Simulation summary

r²SCAN+SOC gives Ca2Cs2H2Cl3F [Cmme] a formation energy of -2.08 eV per atom.